SnAg2BeTe2Se2 (C2, No. 5) was studied in r2SCAN+D3(BJ), where its mixing energy relative to BeAg2SnSe4 and BeAg2SnTe4 in the I-4 structure equals 12.38 meV atom⁻¹.
SnAg2BeTeSe3 (P1, No. 1) was studied in SOGGA, where its mixing energy relative to BeAg2SnSe4 and BeAg2SnTe4 in the I-4 structure equals 6.845 meV atom⁻¹.